compound  case  method  remark  result
interstitial H near the interface of Al2O3 on cation-terminated In0.5Ga0.5As(001)  4.3 Å into the In0.5Ga0.5As from interface 1, the upper cation-terminated (001) face of In0.5Ga0.5As against Al2O3, bonded to 1 As at charge +1, bonded to 1 Ga at charge -1  HISS  one site in one model; one charge is only metastable; its depth differs with its charge; the same calculation in HSE06 missed its lab check  E(+1/0) − E_V, with E_V of In0.5Ga0.5As 1.26 eV; E(+1/-1) − E_V, with E_V of In0.5Ga0.5As 0.92 eV
an In vacancy near the interface of pseudomorphic In0.5Ga0.5As on InP(001)  5.1 Å into the In0.5Ga0.5As from interface 1, at a site bonded to 4 As  TASK  one site in one model; the same calculation in HSE06 missed its lab check  E(-2/-3) − E_V, with E_V of In0.5Ga0.5As 0.56 eV